Computed values

TaW3Nb2 in No. 35 was studied in SOGGA, where its E_form equals -0.03 eV atom⁻¹.

Fe3Zn in Pm-3m was studied in optB86b-vdW, where its calculated electronic band gap equals 0.00 eV.

Within GGA-PBEsol, NaAgTl2S2Se2 in No. 5 is found to have a volume of 27.9 A^3/atom.

SiSn in No. 166 (+1% uniaxial strain along [0001], other dimensions held) was studied in DFT-LDA, where its calculated electronic band gap equals 0.00 eV.

Within PET-MAD-S 1.6 (machine-learned potential), Al2B3N5 in No. 160 is found to have a volume of 7.7 A^3/atom.

Ba2FeH6 in No. 225 was studied in revTPSS, where its E_form equals -0.50 eV atom⁻¹.

Within r²SCAN, BaCa3H4N4 in No. 107 is found to have an average electron effective mass of 0.35 mₑ.

Within GGA-PBEsol, RbLiSe in No. 129 is found to have a ρ_calc of 3.679 g/cm^3, an average nearest-neighbor distance of 2.899 Å, an a-axis length of 4.562 Å, a cell length c of 7.435 Å and an average distance from the Rb site to its 9 nearest neighbors of 3.432 Å.

Ca3Mg3In2 in P-62m was studied in WC, where its calculated electronic band gap equals 0.00 eV.

Within r²SCAN, HgZn3Te2S2 in No. 8 is found to have an E_form of -0.54 eV atom⁻¹.

Within GGA-PBEsol, CrS2 in Pa-3 is found to have a volume of 14.8 A^3/atom.

Within rMS-RPBEl, BaRh2Cd in R-3m (remark: doubtful) is found to have a ⟨v_F⟩ of 2.381 10⁵ m/s.

SrCo3Ga2 in P6/mmm was studied in HSE (remark: doubtful), where its magnetic moment per atom equals 0.83 μB per atom.

RbNaCdO2 in C2/m was studied in r²SCAN, where its volume equals 18.4 A^3/atom.

MoCuAl in No. 74 was studied in HSE, where its D(E) averaged from about 0.2 eV below to about 0.2 eV above E_F equals 0.311 states/eV per atom.

Within PET-OMat-S+D3(BJ) (machine-learned potential), Zr2PtSe3STe2 in No. 8 is found to have an E_form of -0.87 eV atom⁻¹.